{"formula": "gallium aluminum arsenide (GaAl3As4)", "sg": "R3m, No. 160", "case": "(0001) plane strained biaxially by -3%, remaining dimensions unchanged", "xc": "WC", "strain energy [meV/atom]": 24.18, "average in-plane stress (tensile positive) [GPa]": -5.979}
{"formula": "delta-GaSe", "sg": "P63mc", "case": "+2.4% uniaxial strain along [1-100], other dimensions held", "xc": "r²SCAN+D3(BJ)", "strain energy [meV/atom]": 4.131, "tension-positive uniaxial stress [GPa]": 2.358}
{"formula": "Ta8Co2AlGa intermetallic", "sg": "P422, No. 89", "case": "(001) plane strained biaxially by -3%, remaining dimensions unchanged", "xc": "PET-OMat-S (machine-learned potential)", "strain energy [meV/atom]": 44.38, "average in-plane stress (tensile positive) [GPa]": -15.52}
{"formula": "C4H5NO4S", "sg": "P-1, No. 2", "case": "under biaxial strain of +3% in the (001) plane", "xc": "r²SCAN+rVV10", "strain energy [meV/atom]": 1.172, "average in-plane stress (tensile positive) [GPa]": 0.608}
{"formula": "zinc sulfide (ZnS)", "sg": "P63mc, No. 186", "case": "under uniaxial strain of +2.4% in the [11-20] direction, other dimensions fixed", "xc": "DFT-PBEsol", "strain energy [meV/atom]": 3.934, "tension-positive uniaxial stress [GPa]": 2.995}
{"formula": "zinc indium antimonide (Zn2InSb2)", "sg": "I4/mmm, No. 139", "case": "under biaxial strain of -2.4% in the (110) plane", "xc": "PET-MAD-S 1.6 (machine-learned potential)", "strain energy [meV/atom]": 2.216, "average in-plane stress (tensile positive) [GPa]": -0.511}
{"formula": "La3Y3P2As4", "sg": "C2, No. 5", "case": "under uniaxial strain of +3% in the [010] direction, other dimensions fixed", "xc": "SevenNet-0 (machine-learned potential)", "strain energy [meV/atom]": 8.145, "tension-positive uniaxial stress [GPa]": 3.218}
{"formula": "indium antimonide (InSb)", "sg": "Pmna, No. 53", "case": "uniaxially strained by -3% along [001]", "xc": "PET-MAD-S 1.6 (machine-learned potential)", "strain energy [meV/atom]": 6.270, "tension-positive uniaxial stress [GPa]": -2.526}
{"formula": "Cd3HgS2Se2", "sg": "R3m, No. 160", "case": "under biaxial strain of -0.8% in the (11-20) plane", "xc": "PET-OMat-S (machine-learned potential)", "strain energy [meV/atom]": 0.841, "average in-plane stress (tensile positive) [GPa]": -0.606}
{"formula": "Cr2TiTe2Se2", "sg": "Cm, No. 8", "case": "under uniaxial strain of -1.5% in the [100] direction, other dimensions fixed", "xc": "PET-OMat-S (machine-learned potential)", "strain energy [meV/atom]": 1.261, "tension-positive uniaxial stress [GPa]": -1.256}
{"formula": "K2Cd2STeSe", "sg": "Cm, No. 8", "case": "(001) plane strained biaxially by +1.5%, remaining dimensions unchanged", "xc": "DFT-PBEsol", "strain energy [meV/atom]": 1.486, "average in-plane stress (tensile positive) [GPa]": 0.641}
{"formula": "Hf3Ga2 intermetallic", "sg": "P4/mbm, No. 127", "case": "under biaxial strain of +2% in the (001) plane", "xc": "DFT (r2SCAN)", "remark": "doubtful", "strain energy [meV/atom]": 3.288}
{"formula": "wurtzite AlP", "case": "under biaxial strain of -0.75% in the (0001) plane", "xc": "GFN1-xTB (tight binding)", "strain energy [meV/atom]": 1.181, "average in-plane stress (tensile positive) [GPa]": -1.203}
{"formula": "Ag5Te2Se", "sg": "C2/c, No. 15", "case": "(001) plane strained biaxially by +2.4%, remaining dimensions unchanged", "xc": "DFT (r2SCAN)", "strain energy [meV/atom]": 6.549, "average in-plane stress (tensile positive) [GPa]": 1.560}
{"formula": "thallium chromium fluoride (TlCrF6)", "sg": "R-3, No. 148", "case": "under biaxial strain of +0.75% in the (0001) plane", "xc": "SevenNet-0 (machine-learned potential)", "strain energy [meV/atom]": 0.094, "average in-plane stress (tensile positive) [GPa]": 0.131}
{"formula": "SrPb2SnTe3S", "sg": "Pm, No. 6", "case": "uniaxially strained by -1% along [100]", "xc": "DFT-PBEsol", "strain energy [meV/atom]": 0.359, "tension-positive uniaxial stress [GPa]": -0.344}
{"formula": "magnesium zinc molybdenum oxide (MgZnMo2O8)", "sg": "P2, No. 3", "case": "+0.75% shear deformation between [010] and [001]", "xc": "DFT-PBEsol", "strain energy [meV/atom]": 0.099, "τ_shear [GPa]": 0.400}
{"formula": "indium aluminum nitride (In4AlN5)", "sg": "Cm, No. 8", "case": "under biaxial strain of -1% in the (001) plane", "xc": "DFT-PBEsol", "strain energy [meV/atom]": 1.943, "average in-plane stress (tensile positive) [GPa]": -2.077}
{"formula": "NbSe2Cl2", "case": "two-dimensional structure, uniaxial strain of -1% in the sheet plane, transverse to the shortest primitive vector", "xc": "PET-MAD-S 1.6 (machine-learned potential)", "strain energy [meV/atom]": 0.580, "2D uniaxial stress σ (positive in tension) [N/m]": -0.519}
{"formula": "C4H20Cl6Ir2O6", "sg": "P-1, No. 2", "case": "under biaxial strain of +0.8% in the (001) plane", "xc": "r²SCAN+D3(BJ)-ATM", "strain energy [meV/atom]": 0.088, "average in-plane stress (tensile positive) [GPa]": 0.185}
{"formula": "tantalum niobium vanadium nitride (TaNb2VN4)", "sg": "Pmm2, No. 25", "case": "under biaxial strain of +1% in the (001) plane", "xc": "DFT (r2SCAN)", "strain energy [meV/atom]": 4.711, "average in-plane stress (tensile positive) [GPa]": 7.283}
{"formula": "Pb2Cd2SnS5", "sg": "I4mm", "case": "+1% biaxial strain in the (110) plane, other dimensions held", "xc": "DFT (r2SCAN)", "strain energy [meV/atom]": 1.412, "average in-plane stress (tensile positive) [GPa]": 1.053}
{"formula": "brookite TiO2", "sg": "Pbca", "case": "+6.75% shear strain between [010] and [001]", "xc": "GFN1-xTB (tight binding)", "strain energy [meV/atom]": 8.450, "τ_shear [GPa]": 4.192}
{"formula": "Cr8Co intermetallic", "sg": "I4/mmm, No. 139", "case": "(001) plane strained biaxially by +4.5%, remaining dimensions unchanged", "xc": "MACE-MPA-0 (machine-learned potential)", "strain energy [meV/atom]": 62.17, "average in-plane stress (tensile positive) [GPa]": 17.58}